crystal & system & method & remark & result \\
\hline
C diffusion into the stepped Ru(10-15) surface & C coverage 1.0 atoms/nm², from the most stable surface site to the most stable subsurface site up to 2.15 Å deep & BEEF-vdW + harmonic transition-state theory on rescaled rev-vdW-DF2 geometries and vibrations & the same calculation in rev-vdW-DF2 missed its lab check; a lower route may have been missed & log10 of the rate coefficient in 1/s at 200 °C 4.1; log10 of the rate coefficient in 1/s at 300 °C 5.6; log10 of the rate coefficient in 1/s at 400 °C 6.7 \\
CHCF2/Rh(100) adsorption system & - & rev-vdW-DF2 & - & adsorbate net charge from Bader charge analysis -0.48 e; adsorbate-induced work function change, one adsorbate per 1.16 nm² 0.17 eV; highest harmonic vibrational frequency of the adsorbate 2928 cm⁻¹ \\